DFT results

r²SCAN-L predicts that intermetallic Nb2Al (space group I4/mmm, No. 139) (at the lattice parameters of Nb2In) has a density of states within about 0.2 eV of the Fermi level of 1.050 states/eV per atom and a mean Fermi velocity of 2.844 10⁵ m/s.